Simulation summary

bare Mo(110) slab, surface Mo atom (bonded to 10 Mo, and to N of the adsorbate; level with the adsorbate-free surface's top heavy atom) beside reacted trisilylamine (split into H7NSi3 (on Mo) and 2 × H (on Mo)), surface coverage 0.89 nm⁻²; r2SCAN+rVV10 (remark: other products may be lower); smallest bonded Mo–Mo distance 2.63 Å; Mo-Mo bond length (max) 3.13 Å; substrate–adsorbate bond distance d(Mo–N) 2.29 Å